Task: estimate the r²SCAN+rVV10 result for C₁₂H₁₈BBrN₃P in P1̄.
Answer: electron effective mass at 21° from [110] 31 mₑ

Task: estimate the r²SCAN+rVV10 result for C₁₇H₁₁NO in P1̄.
Answer: modulus of elasticity in shear 4.6 GPa, E 12.4 GPa, ν 0.34, density 1.42 g/cc, bulk modulus under hydrostatic loading 12.3 GPa and elastic anisotropy (universal index) 6.8

Q: What does DFT-HSE06 give for CaPaRb₂S₄ in P2/m?
A: The computed min. direct gap is 2.04 eV.

Task: estimate the DFT-r2SCAN result for Ba2Ag5Ga3 in P-4m2.
Answer: CIE 1976 lightness 85, a* value 0.00, CIE b* 5 and chroma (C*_ab) 5

Q: What does DFT-r2SCAN give for Ca₂Cu₄LaSi₄ in Immm?
A: The spectral width of the hyperbolic regime is 0.00 eV and the ⟨ε_2^inter⟩ (800–2500 nm) is 24.

Q: What does DFT-r2SCAN give for Ag₂Ca₇Pt₂ in Imm2?
A: The intensity reflection coefficient at 450 nm is 45 %, the intensity reflection coefficient at 550 nm is 65 %, the intensity reflection coefficient at 633 nm is 72 % and the intensity reflection coefficient at 650 nm is 73 %.

Task: estimate the DFT-r2SCAN result for AuF₆Hf in I4/mmm.
Answer: magnetization 0.075 T

Task: estimate the DFT-r2SCAN result for Sc5Pd4Si6 in Immm.
Answer: modulus of elasticity in shear 74.7 GPa, E 188 GPa, ν 0.26, density 5.46 g/cc, bulk modulus under hydrostatic loading 131 GPa and elastic anisotropy (universal index) 0.09

Q: What does DFT-r2SCAN give for Ag₂Au₅Pt₂ in P1̄?
A: The interband ε_2 at 0.5 eV is 71, the interband ε_2 at 0.75 eV is 37, the interband ε_2 at 1 eV is 26, the interband ε_2 at 1.25 eV is 18, the interband ε_2 at 1.5 eV is 17 and the interband ε_2 at 2 eV is 14.

Task: estimate the r²SCAN+rVV10 shifted to the HSE06 gap result for K4SrBr6 in R-3c.
Answer: static index of refraction (electronic only) 1.66, high-frequency relative permittivity 2.77, refractive index at 589 nm 1.69, Δn(λ → ∞) 0.003, optical birefringence at 589 nm 0.003 and constringence 36

Q: What does r²SCAN+U give for maricite FeNaO₄P?
A: The principal EFG component V_zz at the Na site is 1.58 ×10²¹ V/m², the Na-site field-gradient asymmetry parameter is 0.78, the absolute value of the nuclear quadrupole coupling constant of sodium is 3.97 MHz, the maximum sodium nuclear quadrupole resonance (NQR) frequency is 2.18 MHz, the principal EFG component V_zz at the Fe site is -11.3 ×10²¹ V/m² and the Fe-site field-gradient asymmetry parameter is 0.73.

Q: What does DFT-r2SCAN give for B₂Ge₂O₅ in P1?
A: The hole mass m_h at 19 degrees from [011] is 12 mₑ, the hole effective mass at 17° from the normal to the ac plane is 15 mₑ and the effective hole mass along a direction tilted 14° from the normal to the b–c plane is 32 mₑ.

Q: What does DFT-r2SCAN give for BiC₂Hf₄Zn in P6̄m2?
A: The interband ε_2 at 0.5 eV is 78, the interband ε_2 at 0.75 eV is 39, the interband ε_2 at 1 eV is 37, the interband ε_2 at 1.25 eV is 32, the interband ε_2 at 1.5 eV is 25 and the interband ε_2 at 2 eV is 15.

Q: What does DFT-r2SCAN give for Ca6RuGa2 in P-62m?
A: The electronic DOS at the Fermi energy is 0.54 per eV per atom.

Task: estimate the r²SCAN+rVV10 result for ClGaHg₂ in P2₁/m.
Answer: E_form -0.36 eV atom⁻¹

Task: estimate the DFT-r2SCAN result for α-CuI₂O₆.
Answer: modulus of elasticity in shear 20.6 GPa, E 52.0 GPa, ν 0.26, density 5.19 g/cc, bulk modulus under hydrostatic loading 29.6 GPa and elastic anisotropy (universal index) 2.4
Experimentally, CuI2O6 (P21) has a density of 5.275 g/cm³ (α, monoclinic).

Task: estimate the DFT-r2SCAN result for aragonite (CCaO₃).
Answer: C 2p orbital occupancy per atom 1.4, barycentre of the filled part of the C 2p band referenced to the valence band edge E_v -6.10 eV, O 2p orbital occupancy per atom 4.9 and barycentre of the filled part of the O 2p band referenced to the valence band edge E_v -3.18 eV

Q: What does r²SCAN + SOC give for La2O2Se in P-3m1?
A: The valence-band spin-splitting energy is 0.00 meV, the valence-band linear Rashba/Dresselhaus spin-splitting coefficient is 0.00 eV Å, the spin splitting Δ_CB is 0.00 meV and the linear spin-splitting coefficient of the conduction band is 0.00 eV Å.

Q: What does DFT-r2SCAN give for Cu₃F₅O in P1?
A: The mean Bader atomic volume of copper is 8.5 Å³, the mean Bader atomic volume of oxygen is 12.5 Å³ and the mean Bader atomic volume of fluorine is 12.1 Å³.

Task: estimate the DFT-r2SCAN result for MgNSc₃ in C2/m.
Answer: C44 63.0 GPa, C55 18.6 GPa, C66 31.9 GPa, C15 2.5 GPa, C25 -17.4 GPa and C35 11.5 GPa

Q: What does DFT-r2SCAN give for hexagonal H₃O₃Tb (remark: 4f levels left out)?
A: The hydrostatic pressure coefficient of the energy gap is 33.1 meV/GPa, the computed band gap volume deformation potential is -2.72 eV, the computed V(∂E_g^dir/∂V) is -2.72 eV and the bulk modulus under hydrostatic loading is 82.0 GPa.

Q: What does r²SCAN+rVV10 give for Br₉Cs₃GeSn₂ in P3̄m1?
A: The electron density-of-states effective mass is 0.71 mₑ, the N_C (300 K) is 1.5e+19 cm⁻³, the E_CB2 − E_CB1 is 0.00 eV, the m_h is 0.056 mₑ, the m_h* (DOS) is 0.049 mₑ and the N_v at room temperature is 2.7e+17 cm⁻³.

Task: estimate the DFT-HSE06 result for Ba₃Ga₂Te₆ in C2/c.
Answer: computed min. direct gap 1.86 eV, computed E_g (with SOC) 1.67 eV and computed spin-orbit-corrected direct band-gap energy 1.67 eV

Q: What does DFT-r2SCAN give for Al₂Pt₃Rh in Pmc2₁?
A: The B_0 is 226 GPa.